Computed values

Cl–Xe pair (neutral atoms, isolated), vs. Ecm, classical scattering on the repulsive part of V(r), lowest state found by scalar-relativistic LDA (remark: not checked against measurements) → momentum transfer cross-section σmt at a collision energy of 100 eV 4.83 Å², momentum transfer cross-section σmt at a collision energy of 300 eV 2.86 Å², momentum transfer cross-section σmt at a collision energy of 1000 eV 1.40 Å², momentum transfer cross-section σmt at a collision energy of 3000 eV 0.674 Å²